crystal & space group & system & theory & remark & result & experimental value \\
\hline
Hg2 Mg1 S1 Se2 & P3m1 & - & PBEsol & - & electronic density of states near the Fermi level (within about 0.2 eV) 0.405 states/eV per atom & - \\
BaAuZnIn & R3m & - & PBEsol & - & electronic density of states near the Fermi level (within about 0.2 eV) 0.744 states/eV per atom; Fermi velocity averaged over the Fermi surface 3.886 10⁵ m/s & - \\
PdCoO$_2$ delafossite & - & -1.2% (0001) biaxial strain & vdW-DF2 & - & electronic density of states near the Fermi level (within about 0.2 eV) 0.230 states/eV per atom; Fermi velocity averaged over the Fermi surface 3.873 10⁵ m/s; total energy per atom referenced to zero strain 3.505 meV per atom; mean in-plane stress (negative in compression) -4.029 GPa & - \\
NiAs-type aluminium arsenide & - & +2.4% (0001) biaxial strain & PBEsol & - & electronic density of states near the Fermi level (within about 0.2 eV) 0.172 states/eV per atom; Fermi velocity averaged over the Fermi surface 7.417 10⁵ m/s; total energy per atom referenced to zero strain 8.362 meV per atom; mean in-plane stress (negative in compression) 3.518 GPa & - \\
scandium carbide Sc$_3$C$_2$ & R$\bar{3}$m & - & PBEsol & - & electronic density of states near the Fermi level (within about 0.2 eV) 0.354 states/eV per atom; elastic stiffness coefficient c$_{11}$ 213.8 GPa; elastic stiffness coefficient c$_{12}$ 60.13 GPa; elastic stiffness coefficient c$_{13}$ 16.11 GPa; elastic stiffness coefficient c$_{33}$ 100.9 GPa; elastic stiffness coefficient c$_{44}$ -0.35 GPa & - \\
W2NbS3Se3 & Cm & - & LDA & - & electronic density of states near the Fermi level (within about 0.2 eV) 0.339 states/eV per atom & - \\
beryllium silicide Be$_2$Si & Fm$\bar{3}$m & - & HISS & - & electronic density of states near the Fermi level (within about 0.2 eV) 0.082 states/eV per atom & - \\
PtB & I41/amd & on the lattice of NiB & r2SCAN-L & - & electronic density of states near the Fermi level (within about 0.2 eV) 0.289 states/eV per atom & - \\
Zn2Sc2Zr & I4/mmm & - & LDA & - & electronic density of states near the Fermi level (within about 0.2 eV) 0.963 states/eV per atom & - \\
Ti$_3$Ni intermetallic & Pm$\bar{3}$n & - & PBEsol & - & electronic density of states near the Fermi level (within about 0.2 eV) 1.321 states/eV per atom & - \\
TiAl7 & P2/m & - & HSE06 & doubtful & electronic density of states near the Fermi level (within about 0.2 eV) 0.412 states/eV per atom & - \\
IrB & Pnma & - & r2SCAN & doubtful & electronic density of states near the Fermi level (within about 0.2 eV) 0.122 states/eV per atom; ΔE relative to P4/nmm -45.57 meV per atom & - \\
hexagonal Mn3Ge & P63/mmc & +1.6% biaxial strain in the (0001) plane & LDA (VWN) & - & electronic density of states near the Fermi level (within about 0.2 eV) 1.164 states/eV per atom; spin polarisation in the vicinity of the Fermi level -9.02 %; largest on-site spin moment 2.927 Bohr magnetons & unstrained Mn3Ge (hexagonal, P63/mmc): ordered moment = 2 μB (for Mn, neutron diffraction) \\
C2 Si2 Ta1 Ti3 & Pmm2 & - & optB86b-vdW & - & electronic density of states near the Fermi level (within about 0.2 eV) 0.594 states/eV per atom & - \\
HfTaNbIr intermetallic & F$\bar{4}$3m & - & OFR2 & - & electronic density of states near the Fermi level (within about 0.2 eV) 0.831 states/eV per atom; Fermi velocity averaged over the Fermi surface 3.439 10⁵ m/s & - \\
vanadium titanium tin carbide VTiSn$_2$C$_4$ & P3m1 & same cell size and shape as HfTiSn$_2$C$_4$ & optB86b-vdW & - & electronic density of states near the Fermi level (within about 0.2 eV) 0.436 states/eV per atom & - \\